First-principles data

| crystal | symmetry | theory | result |
|---|---|---|---|
| NaGaCl2F2 | #63 | r2SCAN | average Bader charge of Na 0.92 e; average Bader charge of Ga 1.89 e; average Bader charge of Cl -0.62 e; average Bader charge of F -0.78 e |
| HfNiPtCu | #119 | r2SCAN | average Bader charge of Hf 1.77 e; average Bader charge of Ni -0.29 e; average Bader charge of Pt -1.31 e; average Bader charge of Cu -0.16 e |